First-principles data

gaseous SnMeBr (name: bromo(methyl)tin) was studied in binary-encounter-Bethe (BEB) theory on G0W0 levels//ωB97X-D3(BJ) (remark: this method missed its lab check), where its maximum total electron-impact ionization cross section equals 12.5 Å². An O atom (in a molecule with no bond to the surface; bonded to H and C; accepting 2 H bonds from O, donating an H bond to O) of intact adsorbed BuOH on (0001)-oriented α-Al$_2$O$_3$ with its surface hydroxylated to 15.3 bridging OH per nm² (adsorbate coverage of 0.73 per nm²) was studied in r2SCAN ΔSCF on r2SCAN+rVV10 geometries, where its O 1s core-level binding energy (CLBE, from the surface's pre-adsorption vacuum level, aligned to one measured peak) equals 536.71 eV, its ΔE$_B$(O 1s) relative to the substrate line equals 2.47 eV, its O 1s initial-state shift vs. the substrate line equals 1.64 eV and its final-state (screening) contribution to the O 1s binding energy shift from the substrate line equals 0.83 eV. A $\mathrm{V_{Ti}}$ center in anatase (O$_2$Ti) (total magnetization (μB): 1 for q = -3, 0 for q = -4) was studied in HISS + one-dimensional multiphonon theory with HSE06 coupling (remark: one charge is never the lowest (negative U); such values missed their lab check badly, and real capture can be far faster), where its electron capture cross section by direct multiphonon emission at 300 K for the defect in charge state -3 equals 2.5e-20 cm². an Ga atom dissolved interstitially in amorphous Ru$_{70}$Ta$_{30}$ (inserted into the largest voids, then relaxed, average over sites) was studied in RPBE on r2SCAN geometries (remark: the same calculation in r2SCAN missed its lab check; a learned potential made the glass; other atoms move most in some hops; single hops understate the barrier to diffusion), where its energy barrier of the most facile single hop equals 1.42 eV. Within r²SCAN, an O atom (bonded to 1 Si at 1.62 Å and 1 Ti at 1.88 Å with an angle of 95°; bonded to the added Ti; 4.0 Å into the amorphous SiO2 from the electrode's outer plane) at Ti on Si's site (2.1 Å into the amorphous SiO2 from the electrode's outer plane) in a stack of TiN(001)/amorphous SiO$_2$/TiN(001) with an excess of 1.7 O atoms nm⁻² (remark: one small model of the interface) is found to have a Bader charge on O in the ground state of -1.42 e and an occupancy gain of the atom carrying the core hole (states within about ±1 eV of E$_F$) of -0.01. Within GGA-PBEsol, the band of the symmetric C-H stretch of CH3 bonded to C (the lower in wavenumber of 2 such; one mode per cell) at the reacting site after the step ZnEt2 → ZnEt* + Et* on pristine Rh(111) slab (A$_{cell}$ = 1.0 nm²) (remark: such values missed their lab check in r2SCAN+rVV10; the product may have lower forms) is found to have a vibrational frequency in the harmonic approximation of 2404 1/cm. Substitutional vanadium on the tantalum site in LiNbO3-type LiO$_3$Ta was studied in HSE (remark: this charge state isn't settled), where its nearest-neighbor V-O distance (charge state -4) equals 2.07 Å and its V displacement from the ideal lattice site, charge state -4 equals 0.09 Å. Zr on Si's site next to interstitial H in alpha-quartz SiO2 (space group P3221) (net spin 1 μB at charge 0 and 0 μB at charge -1, in a metastable form at charge -1) was studied in DD-r2SCAN (remark: one charge is never the lowest (negative U)), where its (0/−1) CTL above the VBM equals 7.46 eV and its (0/−1) CTL below the CBM equals 3.12 eV. Within TASK on r2SCAN+rVV10 geometries, a shorted capacitor of wurtzite Al0.67Sc0.33N (0001) on Mo(110) and under Ti-ended TiN(111) (8 cation planes thick, ordered alloy with zigzag chains of the rarer cation, bcc Mo and rock-salt TiN strained to fit the film, abrupt single-domain model, at the bottom electrode) (remark: the same calculation in r2SCAN+rVV10 missed its lab check; the top electrode is strained by up to 5.6%; includes any change in the interface's bonding) is found to have a switching-induced shift of the electron injection barrier (P away from minus toward the electrode) of -0.35 eV. Within PBEsol on r2SCAN geometries, antimony diffusion via vacancies in RuTi (space group Pm-3m) (at a Ru lattice site with a paired Ru vacancy, rich limits bounded by the pure elements or by spontaneously forming vacancies, no competing compounds included) (remark: the same calculation in r2SCAN missed its lab check; a structure wasn't relaxed in its final electronic state; an upper bound; diffusion in real samples may be far faster) is found to have a Q with thermal equilibrium vacancies (Ru-rich limit) of 6.66 eV and a Q with thermal equilibrium vacancies (Ti-rich limit) of 5.15 eV. The reaction Ga-O + HCl → Ga-Cl + H-O of one molecule with one Ga-O bond in amorphous-phase Ga$_2$O$_3$ (one bond chosen for a low-lying TS, d(Ga–O) = 1.84 Å, ∠Ga–O–Ga = 94° and 118° from this bond, 4 O on the attacked Ga, 3 Ga on the leaving O) was studied in PBE0-D3(BJ) on r2SCAN+rVV10 geometries (remark: a learned potential made the glass), where its computed E$_g$(Γ) before the molecule arrives equals 4.58 eV. The etch step (*Si)2(*SiH)Si• + HBr(g) → (*Si)2(*SiH)SiBr + H(g) (the dangling bond taking Br from HBr) on Si(100)-(2×1), with one H on each dimer atom (1.18 nm² cell) was studied in HSE06-D3(BJ)//r2SCAN+rVV10 (remark: its k-points omit Γ, so the gap may be too wide), where its computed band gap of the thin slab before the reaction step, including surface states equals 1.47 eV, its E$_{HOMO}$ − E$_{vac}$ of the slab before reaction equals -5.29 eV, its vacuum-aligned LUMO level of the starting slab equals -3.82 eV, its computed band gap of the thin slab at the transition state, including surface states equals 1.97 eV, its computed band gap E$_g$ of the thin slab after reaction (surface states included, any gas-phase product removed) equals 2.10 eV and its E$_{HOMO}$ − E$_{vac}$ of the slab (after the step, any gaseous product desorbed) equals -5.71 eV.